{"formula": "a bilayer of MoSSe (Se-Mo-S from the bottom) on WSe2 in AbA CaC stacking", "case": "sites lettered from the bottom, anions in capitals, strained to a common lattice", "xc": "rev-vdW-DF2 with spin-orbit coupling", "remark": "not checked against measurements", "VBM energy at K with the top-side vacuum level set to zero [eV]": -5.785, "wavefunction weight on layer 1 from the bottom at the valence band edge E_v [%]": 99, "wavefunction weight on layer 2 from the bottom at the valence band edge E_v [%]": 1, "CB edge position (K point) vs. top vacuum level [eV]": -4.762, "share of the CBM partial charge density in layer 1 from the bottom [%]": 0.00, "share of the CBM partial charge density in layer 2 from the bottom [%]": 100}
{"formula": "4-layer stack of InSe in AbbA CaaC BccB CbbC stacking", "case": "stacking listed bottom to top, anions in uppercase", "xc": "LDA", "remark": "not checked against measurements", "valence band edge referenced to the upper vacuum level [eV]": -5.547, "conduction band minimum relative to the top vacuum level [eV]": -4.858}
{"formula": "bilayer of α-In2Se3 (fourfold side up) on α-In2Se3 (fourfold side down) in AbBcA CaBbC stacking", "case": "stacking listed bottom to top, anions in uppercase", "xc": "rev-vdW-DF2 with spin-orbit coupling", "remark": "not checked against measurements", "Γ-point valence band edge referenced to the upper vacuum level [eV]": -5.223, "wavefunction weight on layer 1 from the bottom at the valence band edge E_v [%]": 50, "wavefunction weight on layer 2 from the bottom at the valence band edge E_v [%]": 50, "energy of the conduction band bottom at the zone centre with the top-side vacuum level set to zero [eV]": -4.758, "share of the CBM partial charge density in layer 1 from the bottom [%]": 50, "share of the CBM partial charge density in layer 2 from the bottom [%]": 50}
{"formula": "a 7-layer stack of MoSe2 in AbA BcB CaC AbA BcB CaC AbA stacking", "case": "sites lettered from the bottom, anions in capitals", "xc": "HSE06 on r2SCAN+rVV10 geometries", "remark": "not checked against measurements", "Γ-point valence band edge referenced to the upper vacuum level [eV]": -5.499, "wavefunction weight on layer 1 from the bottom at the valence band edge E_v [%]": 0.00, "wavefunction weight on layer 2 from the bottom at the valence band edge E_v [%]": 0.00, "wavefunction weight on layer 3 from the bottom at the valence band edge E_v [%]": 1, "wavefunction weight on layer 4 from the bottom at the valence band edge E_v [%]": 9, "wavefunction weight on layer 5 from the bottom at the valence band edge E_v [%]": 30}
{"formula": "monolayer SnSe (SnS type)", "case": "strained by +4% along armchair and clamped along zigzag, atoms relaxed from a polar structure", "xc": "PBEsol with spin-orbit coupling", "remark": "not checked against measurements", "valence band maximum relative to the vacuum above (at 0.80 of the way from Γ to X) [eV]": -4.366, "CBM at 0.84 of Γ→Y vs. vacuum (top surface) [eV]": -3.659}
{"formula": "bilayer MoS2 capped with a single layer of WS2 in an AbA BaB AbA arrangement", "case": "site letters run upward, cations lowercase and anions uppercase, layers constrained to equal in-plane lattice constants", "xc": "rev-vdW-DF2", "remark": "not checked against measurements", "valence band edge referenced to the upper vacuum level [eV]": -5.551, "conduction band minimum relative to the top vacuum level [eV]": -4.474}
{"formula": "bilayer of α-In2Se3-type In2S3 (fourfold side down) on α-In2Se3-type In2S3 (fourfold side up) in AcBbA CbBaC stacking", "case": "stacking listed bottom to top, anions in uppercase", "xc": "rev-vdW-DF2", "remark": "not checked against measurements; a layer's own planes slip at some shifts, so it may keep its form only by symmetry", "valence band edge referenced to the upper vacuum level [eV]": -7.185, "conduction band minimum relative to the top vacuum level [eV]": -6.300}
{"formula": "parallel bilayer of CdI2-type PbCl2 on InSe in AbbA CaB stacking", "case": "site letters run upward, cations lowercase and anions uppercase, layers constrained to equal in-plane lattice constants", "xc": "rev-vdW-DF2", "remark": "not checked against measurements", "valence band edge referenced to the upper vacuum level [eV]": -6.026, "conduction band minimum relative to the top vacuum level [eV]": -4.819}